Computed values

Q: What does a collision-limit estimate on ωB97M-V//PBE0-D3(BJ) give for the gas-phase reaction Ru(CO)4(PEt3) → Ru(CO)4 + PEt3 (remark: not checked against measurements)?
A: The log10 of an upper bound on the high-pressure rate constant in s⁻¹ at 200 °C is -1.4.

Task: estimate the result of a collision-limit estimate on CCSD(T)//PBE0-D3(BJ) for the gas-phase reaction ZrCl(OMe)3 → ZrCl(OMe)2 + OMe (remark: not checked against measurements).
Answer: log10 of an upper bound on the high-pressure rate constant in s⁻¹ at 200 °C -33.5, log10 of an upper bound on the high-pressure rate constant in s⁻¹ at 300 °C -24.2 and log10 of an upper bound on the high-pressure rate constant in s⁻¹ at 400 °C -17.7

Task: estimate the result of a collision-limit estimate on CCSD(T)//PBE0-D3(BJ) for the gas-phase reaction GaMe2(OAc) → GaMe2 + OAc (remark: not checked against measurements; the program warned about an electronic state).
Answer: log10 of an upper bound on the high-pressure rate constant in s⁻¹ at 200 °C -35.4, log10 of an upper bound on the high-pressure rate constant in s⁻¹ at 300 °C -25.8 and log10 of an upper bound on the high-pressure rate constant in s⁻¹ at 400 °C -19.0

Q: What does a collision-limit estimate on ωB97M(2)//PBE0-D3(BJ) give for the gas-phase reaction Cr(CO)5(NCMe) → Cr(CO)4(NCMe) + CO (NCMe: acetonitrile) (remark: not checked against measurements)?
A: The log10 of an upper bound on the high-pressure rate constant in s⁻¹ at 200 °C is 0.5, the log10 of an upper bound on the high-pressure rate constant in s⁻¹ at 300 °C is 3.7 and the log10 of an upper bound on the high-pressure rate constant in s⁻¹ at 400 °C is 5.9.

Q: What does a collision-limit estimate on CCSD(T)//PBE0-D3(BJ) give for the gas-phase reaction InMeF2 → InMeF + F (remark: not checked against measurements)?
A: The log10 of an upper bound on the high-pressure rate constant in s⁻¹ at 200 °C is -33.8, the log10 of an upper bound on the high-pressure rate constant in s⁻¹ at 300 °C is -24.9 and the log10 of an upper bound on the high-pressure rate constant in s⁻¹ at 400 °C is -18.6.

Q: What does a collision-limit estimate on CCSD(T)//PBE0-D3(BJ) give for the gas-phase reaction Hf(OMe)3(SMe) → Hf(OMe)3 + SMe (remark: not checked against measurements)?
A: The log10 of an upper bound on the high-pressure rate constant in s⁻¹ at 200 °C is -21.9, the log10 of an upper bound on the high-pressure rate constant in s⁻¹ at 300 °C is -14.7 and the log10 of an upper bound on the high-pressure rate constant in s⁻¹ at 400 °C is -9.6.

Task: estimate the result of a collision-limit estimate on PBE0-D3(BJ) for the gas-phase reaction La(C5Me5)3 → La(C5Me5)2 + C5Me5 (remark: not checked against measurements; the functionals disagree widely).
Answer: log10 of an upper bound on the high-pressure rate constant in s⁻¹ at 200 °C -6.6, log10 of an upper bound on the high-pressure rate constant in s⁻¹ at 300 °C -1.5 and log10 of an upper bound on the high-pressure rate constant in s⁻¹ at 400 °C 2.1

Task: estimate the result of a collision-limit estimate on CCSD(T)//PBE0-D3(BJ) for the gas-phase reaction InMeCl2 → InMeCl + Cl (remark: not checked against measurements).
Answer: log10 of an upper bound on the high-pressure rate constant in s⁻¹ at 200 °C -25.0, log10 of an upper bound on the high-pressure rate constant in s⁻¹ at 300 °C -17.7 and log10 of an upper bound on the high-pressure rate constant in s⁻¹ at 400 °C -12.5